Q: What does r2SCAN give for SrTaSO₇ [P1]?
A: The ρ_calc is 5.05 g/cm^3, the E_hull (compound itself excluded from the hull) is 51 meV/atom and the atomisation energy per atom is 5.75 eV per atom.

Task: estimate the r2SCAN+U+rVV10 result for Pb₂TiO₃ [P2₁/m] (no spin).
Answer: ρ_calc 8.85 g/cm^3 and DOS at EF 0.101 per eV per atom

Q: What does r2SCAN give for MoNi₄P [C2/m]?
A: The ρ_calc is 8.79 g/cm^3, the E_hull (compound itself excluded from the hull) is 72 meV/atom, the atomisation energy per atom is 4.85 eV per atom and the DOS at EF is 0.74 per eV per atom.

Task: estimate the r2SCAN result for HoNiPb5 [Cm].
Answer: ρ_calc 11.09 g/cm^3, E_hull (compound itself excluded from the hull) 36 meV/atom and DOS at EF 0.49 per eV per atom

Task: estimate the r2SCAN result for ScZr3N5 [C2/m].
Answer: ρ_calc 5.94 g/cm^3, E_hull (compound itself excluded from the hull) 25 meV/atom and atomisation energy per atom 6.87 eV per atom

Q: What does r2SCAN give for ScIr₃B [Pm3̄m]?
A: The ρ_calc is 15.05 g/cm^3, the E_hull (compound itself excluded from the hull) is 92 meV/atom, the atomisation energy per atom is 7.02 eV per atom and the DOS at EF is 0.42 per eV per atom.

Q: What does r2SCAN give for LaPtCu₄ [F4̄3m]?
A: The ρ_calc is 10.66 g/cm^3, the E_hull (compound itself excluded from the hull) is 111 meV/atom, the atomisation energy per atom is 4.51 eV per atom and the DOS at EF is 0.60 per eV per atom.

Task: estimate the r2SCAN result for BaHfAl [Pnma].
Answer: ρ_calc 6.28 g/cm^3, E_hull (compound itself excluded from the hull) 467 meV/atom, atomisation energy per atom 3.85 eV per atom and DOS at EF 0.39 per eV per atom

Q: What does r2SCAN+rVV10 give for Ni₂Sb₂Te₅ [C2/m]?
A: The ρ_calc is 7.20 g/cm^3, the E_hull (compound itself excluded from the hull) is 51 meV/atom, the atomisation energy per atom is 3.26 eV per atom and the DOS at EF is 0.41 per eV per atom.

Q: What does r2SCAN give for Ag₂ScRuO₅ [P1]?
A: The ρ_calc is 6.15 g/cm^3, the E_hull (compound itself excluded from the hull) is 19 meV/atom, the atomisation energy per atom is 4.90 eV per atom and the DOS at EF is 0.17 per eV per atom.

Task: estimate the r2SCAN+rVV10 result for Ba₄CuAlSb₄ [I222].
Answer: ρ_calc 5.29 g/cm^3, E_hull (compound itself excluded from the hull) 28 meV/atom and atomisation energy per atom 3.80 eV per atom

Task: estimate the r2SCAN result for Cs6K2AuTl11 [R-3c].
Answer: ρ_calc 6.28 g/cm^3, E_hull (compound itself excluded from the hull) -6 meV/atom and atomisation energy per atom 1.83 eV per atom

Q: What does r2SCAN give for Ca₂SnPF₃ [Pmmn]?
A: The ρ_calc is 3.89 g/cm^3, the E_hull (compound itself excluded from the hull) is 69 meV/atom, the atomisation energy per atom is 4.79 eV per atom and the DOS at EF is 0.12 per eV per atom.

Task: estimate the r2SCAN result for BaLa2SnTe2 [Pmmn].
Answer: ρ_calc 5.73 g/cm^3, E_hull (compound itself excluded from the hull) 36 meV/atom, atomisation energy per atom 4.58 eV per atom and DOS at EF 0.07 per eV per atom

Task: estimate the r2SCAN+rVV10 result for CuFe₂GeC₂O₄F₁₂ [Pmna].
Answer: ρ_calc 3.33 g/cm^3, E_hull (compound itself excluded from the hull) 38 meV/atom and atomisation energy per atom 4.69 eV per atom

Task: estimate the r2SCAN result for BiHg₃Se₄I [P6₃mc].
Answer: ρ_calc 7.40 g/cm^3, E_hull (compound itself excluded from the hull) 32 meV/atom and atomisation energy per atom 1.98 eV per atom